Computed values

## Cu, (0001)-oriented film, about 14 Å thick
DFT-PBE results
theoretical energy band gap: 0.00 eV

## NbS2 in P63mc, two-dimensional crystal, 4 layers
PBE+D3(BJ) results
work function: 5.37 eV

## Ru2RhNiAl4 in R-3m, neutral antisite Rh on the Ru sublattice, 32-atom cell
DFT-PBE results
density of states within about 0.4 eV of the Fermi energy: 0.230 states/eV per atom

## (11-20)-oriented ordered ZnS0.5Se0.5 surface in R3m, 7.9 Å film
revPBE+D3(BJ) results
EA: 3.60 eV

## (010)-oriented ordered Ga1.5Al0.5NP surface in Cm, 8.8 Å film
HSE06@PBE results
VBM depth below vacuum: 5.95 eV

## CoNiB in Fmmm
DFT-r2SCAN results
net magnetic moment μ: 0.49 μB/atom

## MnNiZn2Te4 in Pmm2, P substituting for Te (next to 2 Mn and 2 Zn), under +2% of biaxial strain in the (001) plane ({001} on the underlying tetragonal axes), 12.5% P
DFT-PBE results
remark: doubtful: the moment doesn't fit the electron count, so bands are partly filled on this k-mesh
total spin magnetic moment of the cell: 6.516 μB
maximum site-projected spin moment: 3.922 μB

## (110)-oriented Ba2AgSb surface in Fm-3m, 8.9 Å film
PBE+D3(BJ) results
specific surface energy: 0.74 J/m²

## Si5CGe4 in R3m
PET-OMAD-S (machine-learned potential) results
volume: 18.8 Å3/atom

## La2O2Te in I4/mmm, (101) surface, 7.9 Å film
SevenNet-l3i5 (machine-learned potential) results
specific surface energy: 0.65 J/m²

## C in R-3m, two-dimensional crystal, 2 layers
rev-vdW-DF2 results
average nearest-neighbor distance: 1.423 Å
z_max − z_min of the atomic positions: 3.579 Å
average spacing between neighboring layers: 3.579 Å

## (100)-oriented BiTaTe4 surface in Pmn21, 5.8 Å film
PW91 results
remark: doubtful: it includes the strain energy of another functional's geometry
specific surface energy: 0.34 J/m²